Computed values

We ran a mean-field microkinetic model on r²SCAN+rVV10//rev-vdW-DF2 (worse than guessing on published processes) on NiAl by thermal atomic layer deposition, NiCp(NO), Al(CH<sub>3</sub>)<sub>3</sub> (AB sequence), on Al-terminated NiAl(100) (doses: 10 Pa for 2 s then 100 Pa for 10 s, with 5 s purges) (remark: this model missed its lab check; growth from the precursor alone may be false; the precursor already loosens a ligand as it lands; the model has no sink for the precursor's carbon, so any that stays limits growth; saturation is unsure, as dense layers rebuild the surface; the cycles deposit an excess of the co-reactant's metal, with solid C favoured; the co-reactant alone keeps depositing its own metal; not yet steady) and found that its net Al growth per cycle at 400 °C is 8.1 atoms/nm² and its net Ni growth per cycle at 400 °C is 0.00 atoms/nm².

When thermal ALD of ZrAl3 on Al-terminated D023-ZrAl3(110) from ZrCpCl3, then Al(N(CH3)2)3, then H2 (doses: 10 Pa for 2 s then 100 Pa for 10 s then 100 Pa for 10 s, with 5 s purges) is calculated with a mean-field microkinetic model on RPBE//rev-vdW-DF2 (worse than guessing on published processes) (remark: this model missed its lab check; the model has no sink for the precursor's carbon, so any that stays limits growth; saturation is unsure, as dense layers rebuild the surface; no growth of ZrAl3, with solid ZrN favoured; that may be false, as this functional puts deposition too far uphill), the net Al growth per cycle at 100 °C is 0.00 atoms/nm² and the net Zr growth per cycle at 100 °C is 0.00 atoms/nm².